1. CoSi2–Si junction (A orientation, doping density 2 × 10²⁰ cm⁻³, B fraction 1/3 in plane 2): VASP (PBE) Fermi-level penetration into the slab's own bands 0.00 eV, common logarithm of the n-contact specific contact resistance -8.78 Ω cm², log₁₀ ρc (p-type) -8.76 Ω cm²
2. NiSi2–Si junction (A orientation, doping density 3 × 10²⁰ cm⁻³, Al fraction 1/3 in plane 1): PBEsol Fermi-level penetration into the slab's own bands 0.0024 eV